DFT results

## the reaction cyclo[C(CHCH)CHCHCHCHCH]* + O* → cyclo[C(CHC)CHCHCHCHCH]* + OH* on Ru(10-11)
rev-vdW-DF2 results
C-H distance in the transition state (breaking bond): 1.34 Å
H-O distance in the transition state (forming bond): 1.37 Å
magnitude of the transition state's imaginary frequency (rigid slab): 1443 cm-1
net Bader charge on the adsorbate in the transition state: -1.48 e
zero-point correction to the forward barrier: -0.15 eV

## wurtzite-type Al0.75Sc0.25N with indium substituted on 12.5% of the cation sites, 0 GPa, Al30Sc12In6N48 quasirandom supercell, single configuration
HSE06 on r2SCAN+rVV10 geometries results
remark: this method missed its lab check
calculated band gap (counting any defect levels): 4.18 eV

## an isolated pair of neutral Ne and Cd atoms, lowest electronic state found, relative to the separate atoms
scalar-relativistic r2SCAN results
remark: not checked against measurements
interaction energy (0.5 Å apart): 954.5 eV
interaction energy (0.6 Å apart): 537.3 eV
interaction energy (0.7 Å apart): 320.5 eV
interaction energy (0.8 Å apart): 200.3 eV
interaction energy (0.9 Å apart): 129.8 eV
interaction energy (1 Å apart): 85.83 eV

## the gas-phase ion-pair formation e⁻ + BMe2(NH2) → BMe2⁺ + NH2⁻ + e⁻
PBE0-D3(BJ)//ωB97X-D3(BJ) results
remark: not checked against measurements
thermochemical threshold energy at 0 K: 11.20 eV